Formula & Symmetry & System & Method & Remark & Result & experiment \\
\hline
Bi$_3$InSb$_2$Te$_9$ & - & $\mathrm{Sn_{Sb}}$ (site 2 of 2) in a sheet, 1 in 4 & DFT-HSE06 & doubtful & work function φ 5.21 eV & - \\
MgZr$_2$Rh & P4mm & - & DFT-r2SCAN & - & DOS within ~0.2 eV of E$_F$ 0.453 states/eV per atom; average v$_F$ 3.990 10⁵ m/s & - \\
Nb$_4$Mo & I4/m & - & MACE-MPA-0 (machine-learned potential) & - & shear modulus (VRH average) 20.95 GPa; VRH Young's modulus 60.62 GPa; C11 270.1 GPa; C12 188.3 GPa; C13 123.0 GPa; C33 306.0 GPa & - \\
Ni4Cu5 & I4/mmm & - & DFT-HSE06 & doubtful: the cells may be in different spin or electronic states, so their differences needn't come from the stated change & net spin moment 0.29 μB per atom & - \\
Rh$_2$Co$_3$ & R$\bar{3}$m & - & SevenNet-l3i5 (machine-learned potential) & without LO-TO splitting & highest Γ-point phonon frequency 340 cm-1 & - \\
SnTiS$_2$Te$_2$ & Imm2 & - & DFT-PBEsol & - & DOS within ~0.4 eV of E$_F$ 0.411 states/eV per atom & - \\
MgPb$_6$S$_7$(001) & C2/m & 9.1 Å film & DFT (LDA) & doubtful: it includes the strain energy of another functional's geometry & E$_{surf}$ 0.36 J/m² & - \\
In$_2$GaTeSe$_2$ & - & neutral $\mathrm{Va_{Ga}}$ (next to 1 In and 3 Te) in a sheet, 36-atom cell & DFT-r2SCAN & - & thickness excluding van der Waals radii 5.628 Å; mean radial shift ⟨Δr⟩ of the defect's first neighbours (negative if inward) -0.448 Å; greatest distance moved by any host atom 0.783 Å & - \\
wurtzite CdTe & P63mc & (10-10) surface, 11.9 Å film & PBE0@PBE & - & ionization energy 6.11 eV & CdTe (F-43m): ionisation energy 5.9 eV (sum of gap and electron affinity) \\
WMoSe4 & P-6m2 & - & PBEsol+DMFT & - & long-time d-shell moment in the paramagnet (maximum over sites) 0.000 Bohr magnetons; largest equal-time local magnetic moment of any d shell 1.761 Bohr magnetons & - \\
MgHg$_2$Te$_3$(010) & Cc & 13.7 Å film & PET-OMat-S+D3(BJ) (machine-learned potential) & - & E$_{surf}$ 0.36 J/m² & - \\
MgSn7O8 & I4mm & Bi substituting for Sn (site 4 of 7), 1 in 14 & r2SCAN+D3(BJ) & doubtful & energy of substitution 1.26 eV & - \\
CrMnIrSi(110) & F$\bar{4}$3m & 4.1 Å film & DFT-HSE06 & - & theoretical E$_g$ 0.00 eV & - \\
MgYCu4 & F-43m & Au substituting for Cu, 1 in 16 & DFT-r2SCAN & - & energy of substitution -0.74 eV & - \\
La3Rh2In3 & P31m & neutral In interstitial, 24-atom cell & optB86b-vdW & - & DOS within ~0.4 eV of E$_F$ 0.676 states/eV per atom & - \\
Mg$_2$PbS$_3$(11$\bar{2}$0) & P$\bar{3}$m1 & 7.6 Å film & DFT-PBEsol & - & theoretical minimum direct energy gap 1.544 eV & - \\
La6Ag2Zn & P-3m1 & (11-20) surface, 10.9 Å film & r2SCAN+rVV10 & - & work function φ 3.00 eV & - \\
Au$_2$AgSn$_4$ & R$\bar{3}$m & - & SCAN & doubtful: it includes the strain energy of another functional's geometry & ΔH$_f$ -0.11 eV per atom & - \\
Ti$_{23}$PbAu$_8$ & I$\bar{4}$m2 & - & HSE12s & - & DOS within ~0.4 eV of E$_F$ 0.703 states/eV per atom & - \\
Ti$_5$Si(10$\bar{1}$0) & R32 & 4.3 Å film & DFT (LDA) & - & work function φ 3.84 eV & - \\
In$_5$GaP$_5$Sb & Pmm2 & $\mathrm{Si_{P}}$ (site 3 of 5), 1 in 20 & DD-PBE0 & - & theoretical energy gap between occupied and unoccupied states 0.000 eV; maximum atom-resolved spin moment 0.117 Bohr magnetons & - \\
TlCuZrSe$_3$(110) & Cmcm & 11.0 Å film & DFT-PBEsol & - & E$_{surf}$ 0.49 J/m² & - \\
Ca2MgCoRh & C2/c & - & DFT-r2SCAN & doubtful & mean atomic volume 21.6 Å³/atom & - \\
Sc$_2$AgGa & Fm$\bar{3}$m & neutral $\mathrm{Va_{Sc}}$, 32-atom cell, from the pure elements & TM & doubtful: it includes the strain energy of another functional's geometry & ΔE$_f$ 2.49 eV & - \\
NiAs-type baria & P6$_3$/mmc & - & DFT-PBEsol & - & theoretical largest spacing between adjacent energy levels near the Fermi level 2.440 eV; theoretical energy gap between occupied and unoccupied states 2.440 eV & BaO (rocksalt, Fm-3m): band gap 4.0 eV \\
ScNbSi(100) & I4/mmm & 7.7 Å film & DFT-r2SCAN & - & nearest-neighbor distance averaged over all atoms 2.693 Å; film thickness t from the outermost nuclear positions 5.840 Å; minimum nearest-neighbour distance 2.640 Å & - \\
K2ZnPo2 & Ibam & neutral Zn vacancy, 30-atom cell, from the pure elements & PET-MAD-S 1.6 (machine-learned potential) & - & ΔE$_f$ 2.26 eV & - \\
Sr$_2$MgPd$_4$Si$_3$ & P$\bar{4}$m2 & - & DFT-r2SCAN & - & cell length a 4.322 Å; unit cell dimension c 10.25 Å & - \\
Cs2MnF2Cl4 & I4/mmm & (100) surface, 6.9 Å film & DFT-HSE06 & - & maximum atom-resolved spin moment 2.835 Bohr magnetons & - \\
Sr$_2$ScIr$_4$Ge$_3$ & P$\bar{4}$m2 & - & rMS-RPBEl & - & DOS within ~0.4 eV of E$_F$ 0.443 states/eV per atom & - \\
MgTi$_5$N$_6$ & C2/m & - & DFT-r2SCAN & - & minimum nearest-neighbour distance 2.100 Å & - \\
YMo6Se8 & R-3 & Br substituting for Se (next to 3 Mo and 1 Y), 1 in 16 & DFT-HSE06 & - & DOS within ~0.4 eV of E$_F$ 0.238 states/eV per atom & - \\